formula	space group	system	method	remark	result
α-quartz silicon dioxide	P3221, no. 154	S_O–Al_Si pair, charge +2, spin 1/2, about C1 symmetry, nucleus: O with 2 Si at 1.62 to 1.63 Å, 2.85 Å from the atom with the most spin	PBEsol on HSE06 geometries	-	a_iso(¹⁷O) -11.6 MHz; ¹⁷O dipolar hyperfine coupling T (A∥ = a_iso + 2T) -5.33 MHz; ¹⁷O NQCC -4.89 MHz; Voronoi spin population of the atom 0.037 electrons
amorphous gallium-zinc oxide (1:5 Ga:Zn)	-	Zn atom (bonded to 5 O; 3.45 Å from the defect) at an O vacancy holding one H (charge +1; as H on metal; the missing O was bonded to 1 Ga and 3 Zn; nearest metals Ga at 1.7 Å, Zn at 2.0 Å, Zn at 2.3 Å, Zn at 2.4 Å and Zn at 3.4 Å)	DFT (r2SCAN)	not checked against measurements; a learned potential made the glass; without the cell's charged background, about 0.2 eV higher per unit of positive charge; with the core hole its sign may differ	Zn 1s binding energy shift in the initial-state approximation, relative to the Zn mean in the pristine film -0.41 eV; defect-induced initial-state shift in the Zn 1s binding energy of the same atom 0.04 eV
In-Ga-Zn oxide (amorphous, 5:1:6 metal atomic ratio)	-	O atom (neighbours Zn at 2.03 Å (which has 5 O), In at 2.06 Å (5 O), In at 2.14 Å (5 O), In at 2.34 Å (6 O)), defect-free, quenched sample 5, 1 eV broadening, energy scale calibrated to ZnO's measured peak	r2SCAN with a full core hole	not checked against measurements; a learned potential made the glass	cross section at the 1st of 3 maxima in the O K-edge NEXAFS spectrum 1.06 Mb; X-ray absorption cross-section σ at the 2nd of 3 O K-edge peaks 0.79 Mb; O K-edge absorption cross section at the 3rd of 3 peaks 0.36 Mb
H-terminated AlN(0001) apart from the reaction site	-	reaction AlCl3(g) + NH2* → NH(AlCl2)* + HCl(g) (exchange with a surface group; the two bonds swap partners) at a surface Al atom, H on three top atoms in four, a neighbouring Al bears H, 1.00 nm² cell	RPBE//r2SCAN+rVV10	not checked against measurements; a higher saddle may lie on the way; a lower path may exist; no saddle was found; the surface rearranged as it relaxed	activation energy from the start of the reaction path 2.41 eV
an N vacancy with added O near the interface of Si3N4 on the polar faces of Al0.25Ga0.75N	-	3.9 Å into the Al0.25Ga0.75N from interface 1, the metal face, (0001), of Al0.25Ga0.75N against Si3N4	HISS	one site in one model; the same calculation in HSE06 missed its lab check	Fermi level position above the Al0.25Ga0.75N VBM where the stable charge state changes between +1 and -1 4.37 eV
the reaction Ir(Me-amd)(CO)2* → Ir(Me-amd)(CO)* + CO* on Ir(111) precovered with 11.2 Al per nm²	-	1.61 nm² cell, Me-amd: N,N'-dimethylacetamidinate	rev-vdW-DF2	the barrier may be far too high, as the path may not begin at the reactant's lowest pose; the surface itself rearranges; the search may have missed a lower arrangement of the layer	Ir-C separation at the saddle point for the dissociating bond 2.85 angstrom; ν_imag of the transition state (magnitude, slab frozen) 73 cm-1; net atomic Bader charges summed over the adsorbate in the transition state -3.02 e; change in forward activation energy on including zero-point energy -0.05 eV
non-crystalline La2Si2O7	-	one H2 molecule, at one cell's lowest site, centred 2.59 Å from the nearest atom of the undisturbed glass, closest contact H to O 2.36 Å, at rest	r2SCAN+rVV10	a learned potential made the glass	net molecular charge (Bader) -0.01 e; separation of the bonded atoms in the molecule 0.750 angstrom; maximum displacement d_max of any glass atom 0.11 angstrom; ΔE_strain of the amorphous host 0.02 eV
amorphous indium-zinc oxide (1:3 In:Zn)	-	In atom (with a share of the trapped electrons; neighbours O at 2.15, 2.15, 2.23 and 2.34 Å; nearest metal Zn at 2.70 Å; 2.08 Å from the defect) at an O vacancy (charge 0; the missing O was bonded to 2 In and 1 Zn; nearest metals Zn at 1.2 Å, In at 1.9 Å, In at 2.1 Å, Zn at 3.2 Å and Zn at 3.4 Å)	r2SCAN ΔSCF	not checked against measurements; a learned potential made the glass	In 3d BE shift vs. mean In BE of the defect-free film -0.16 eV
In-Ga-Zn oxide (amorphous, 1:3:2 metal atomic ratio)	-	Ga atom (bonded to 5 O at 1.86 to 2.10 Å), defect-free, quenched sample 6	LAK on r2SCAN geometries	such values missed their lab check; a learned potential made the glass	⁷¹Ga quadrupole coupling C_Q (eQV_zz/h) -16.7 MHz
β-Si3N4(0001) with 6.0 NH2/nm² and 6.0 NH/nm²	-	band of the Hf-N stretch of N bonded to two C and Hf (mixed with the skeletal bend at N bonded to two C and Hf; one mode per cell) at the reacting site after the step N-Hf(NH2)(NMe2)2* + NH3 → N-Hf(NH2)2(NMe2)* + HNMe2 (earlier: Hf(NMe2)4 binds at N-H and loses NMe2 as HNMe2, then NH3 replaces the grafted group's NMe2 with NH2, releasing HNMe2), 1.5 nm² cell	r2SCAN+rVV10	the product may have lower forms; less sure, as it couples to atoms that were held	relative contribution of the named vibration to the band 37 %
TaCl5 adsorbed on Si-terminated TaSi2(10-12) precovered with 6.5 CH3 per nm²	-	1.53 nm² cell	rev-vdW-DF2	this method missed its lab check on clean surfaces; the surface itself rearranges; the clean surface was searched harder than the layer; it binds differently on the clean surface	change in adsorption energy relative to the clean surface (positive = weaker binding) 1.20 eV
gaseous Mo(C2Me2)(CO)5	-	name: (2-butyne)pentacarbonylmolybdenum	ωB97M-V without VV10//ωB97X-D3(BJ)	not checked against measurements	static isotropic electronic polarizability α_iso 25.5 Å^3
sapphire (aluminium oxide)	-	F_O–F_O pair, charge -1, spin 1/2, about C1 symmetry, nucleus: O with 4 Al at 1.84 to 2.07 Å, 2.98 Å from the atom with the most spin	hybrid DFT (HSE06)	this charge is never the stable one	a_iso(¹⁷O) -70.7 MHz; ¹⁷O dipolar hyperfine coupling T (A∥ = a_iso + 2T) -8.66 MHz; ¹⁷O NQCC 3.13 MHz; η 0.44; Voronoi spin population of the atom 0.070 electrons; PAW-sphere s spin population of the atom 0.008 electrons
a free-standing (101) film of 6 cation layers cut from anatase (I41/amd) TiO2	-	2×1 cell, bare, doped with 1 Ge for Ti per 39 Å² cell, dopants in the middle layers	LDA on r2SCAN+rVV10 geometries	not checked against measurements	solution energy (taking up rutile GeO2 and giving off rutile TiO2) 0.372 eV per Ge; absolute difference in vacuum-level step between the doped and undoped films 0.02 eV
amorphous InGaZnO4 with 6.9 OH/nm²	-	band of the bend of OH bonded to two Zn (mixed with the bend of OH bonded to Ga and In; the lower in wavenumber of 2 such; one mode per cell) at the reacting site after the step O-H* + AlMe3 → O-AlMe2* + CH4, 1.2 nm² cell	rev-vdW-DF2	such values missed their lab check in r2SCAN+rVV10; one small patch, and a learned potential made the glass; the product may have lower forms	harmonic frequency 808 cm-1
As_Si at the coincidence interface of Pnma NiSi(010) with a graphene bilayer	-	one solute atom per 1.13 nm², matched at 4:21 surface cells, rotated by 12.6°, graphene strained by 2.4% and 1%	r2SCAN+rVV10	the same calculation in r2SCAN missed its lab check; an idealized interface, with no sites tried inside the graphene	Rice-Wang ΔW_sep per solute, solute retained on the cleaved NiSi surface (< 0 embrittling) 0.00 eV; areal change in work of separation caused by the solute (negative if embrittling), solute on the NiSi fracture surface 0.00 J m⁻²